{"compound": "Zr3Ta2C5 (1 0 0) surface", "space_group": "#12", "system": "18.7 Å thick film", "method": "TM", "work function [eV]": 4.60}